First-principles data

- Zr2Br5Cl3 (P1), -2.4% biaxial strain in the (010) plane: LDA (remark: doubtful) directionally averaged hole effective mass (harmonic mean) 1.185 m_e
- beryllium selenide BeSe (P4_2/mnm): GLLB-SC directionally averaged hole effective mass (harmonic mean) 0.581 m_e
- lanthanum lutetium aluminum oxide LaLuAl2O6 (I-42m), (001)-plane biaxial strain: +2%: PBEsol (remark: doubtful) directionally averaged hole effective mass (harmonic mean) 1.247 m_e
- Cs2AgInCl6 double perovskite (Fm-3m), +2% uniaxial strain along [111]: PBEsol (remark: doubtful) directionally averaged hole effective mass (harmonic mean) 0.622 m_e